According to r²SCAN+rVV10, a hexagonal WN(10-10)/triclinic HfZrO4(110) [baddeleyite (110)] stack (remark: this method failed a lab check: work of separation) has a work of separation of 1.55 J m-2.
According to HSE06 + spin-orbit coupling, InAs/Ga0.75In0.25Sb, (001) orientation, at the in-plane lattice constant of InAs has a conduction band step from InAs to Ga0.75In0.25Sb of 0.801 eV, a valence band step from Ga0.75In0.25Sb to InAs of -0.690 eV, a calculated band gap of InAs of 0.300 eV and a calculated band gap of Ga0.75In0.25Sb of 0.411 eV.
According to DFT-r2SCAN, a-HfSiO4 with a crystalline Ti3Ru metal gate, with 7 interfacial O atoms per nm² (remark: a learned potential made the glass) has a separated-electrode WF of 4.006 eV and an unrelaxed interfacial separation energy per unit area of 2.259 J m-2.
At the r²SCAN with hybrid band edges level, a GaN channel with an a-Tb0.8La0.2O1.5 dielectric (remark: a learned potential made the glass; 4f levels left out) shows a ΔEv (barrier for holes) of 0.715 eV.
At the DFT-r2SCAN level, the Zr2Ga/ZnO(10-10) interface shows a γ_int of -3.11 J m-2.
At the r²SCAN+rVV10 level, an orthorhombic Sc2S3(001)/rhombohedral GeTe(11-20) stack shows a work of separation of 0.44 J m-2, a minimum distance across the interface d_min of 2.46 Å and an interfacial dipole of -0.04 eV.
At the r²SCAN+rVV10 level, a hexagonal ZrNi3(0001)/cubic Mo(111) stack shows a work of separation of 3.94 J m-2, a minimum distance across the interface d_min of 2.36 Å and a ΔΦ (ZrNi3 relative to Mo) of 0.71 eV.
At the r²SCAN with hybrid band edges level, a Si channel with an a-La0.9Y0.1O1.5 dielectric (remark: a learned potential made the glass; this method failed its lab check) shows a ΔEc (barrier for electrons) of 1.747 eV and a ΔEv (barrier for holes) of 2.261 eV.